First-principles data

[HSE06 (partly with r²SCAN force constants) + T-matrix] cubic carbon (space group Fd-3m, cubic), substitutional Zr, neutral (remark: not checked against measurements; from a small supercell, whose images affect the defect strongly): lowest resonance frequency of phonon scattering from scattering phase shifts, sharp and broad resonances alike = 5.6 THz
[HSE] bixbyite indium(III) oxide, defect pair of a Hf substitutional on In and interstitial F, charge +1, spin 1/2, on the In site with 6 O at a mean 2.19 Å, about C1 symmetry, nucleus: In with 6 O at 2.11 to 2.34 Å, 2.34 Å from the atom with the most spin (remark: a lower, rearranged state exists; the sign means little, as η is near 1): ¹¹⁵In nuclear quadrupole coupling constant = 142 MHz, asymmetry parameter of the electric-field-gradient (EFG) tensor = 0.90
[r²SCAN on HSE06 geometries] monoclinic zirconium dioxide (space group P21/c, monoclinic), defect pair of a C substitutional on O and a Sr substitutional on Zr, charge +1, spin 1/2, on the O site with 3 Zr at a mean 2.09 Å, about C1 symmetry, nucleus: Sr with 6 O at 2.31 to 2.44 Å and 1 C at 2.54 Å, part of the defect, 2.54 Å from the atom with the most spin (remark: this charge is never the stable one; the isotropic part lacks core polarization): a_iso(⁸⁷Sr) = 0.91 MHz, axial hyperfine constant b(⁸⁷Sr) (with A∥ = a + 2b) = -0.90 MHz
[optB88-vdW//rev-vdW-DF2] SiH2I(ads) on (Co,Si)-terminated CoSi(100) with preadsorbed Co (20.5 nm⁻²), 1.17 nm² cell (remark: the same calculation in rev-vdW-DF2 missed its lab check on clean surfaces; an adsorbed state may be short-lived): E_form (ref. SiH4(g), HI(g), H2(g)) = -3.02 eV, adsorption energy difference from the bare surface (positive if weaker) = -0.48 eV
[r²SCAN+rVV10//rev-vdW-DF2] reaction AlCpI* → Al(Cp)* + I* on Al/Cu-terminated η2-CuAl(001) (axes b < c < a) (remark: the same calculation in rev-vdW-DF2 missed its lab check; an adsorbate has partly split): activation barrier relative to the adsorbed reactant = 0.54 eV
[r²SCAN] amorphous In-Zn oxide (In:Zn = 2:1), O atom (neighbours In at 2.16 Å (which has 4 O), In at 2.18 Å (5 O), In at 2.21 Å (6 O), In at 2.21 Å (6 O); 2.53 Å from the defect) at an O vacancy holding one H (charge -1; as H on metal; the missing O was bonded to 3 In; nearest metals In at 1.7 Å, In at 2.3 Å, In at 2.5 Å, In at 3.0 Å and In at 3.0 Å) (remark: such values missed their lab check; a learned potential made the glass; the structure isn't a minimum in HSE06; it may ionize in a larger cell; metals trap two of the electrons, and in HSE06 such forms are almost never as stable as charge +1): ¹⁷O quadrupolar coupling constant C_Q = 1.66 MHz, EFG tensor asymmetry = 0.46
[r²SCAN] monoclinic AuAl (space group P21/m, monoclinic), rearranged configuration of N initially on the Au site, begun on the 2e Au site whose nearest neighbor is Al at 2.59 Å, cell with β = 92° (remark: a host atom left its site as it relaxed): relaxation volume V_rel calculated with a supercell of 240 lattice sites = -3.2 Å3, distance from the point-defect atom to the closest aluminum atom = 1.86 Å, displacement of the N defect atom from its original site = 1.25 Å, QTAIM charge of the N defect atom = -2.54 e
[HSE06 on r²SCAN geometries] amorphous In-Ga-Zn-O (In:Ga:Zn = 4:1:1), In atom (bonded to 5 O; 3.20 Å from the defect) at an O vacancy holding one H (charge +1; as H on metal; the missing O was bonded to 3 In; nearest metals In at 2.1 Å, In at 2.2 Å, In at 2.2 Å, In at 3.0 Å and In at 3.5 Å) (remark: such values missed their lab check, which had only other elements; a learned potential made the glass): indium-115 quadrupolar coupling C_Q = 254 MHz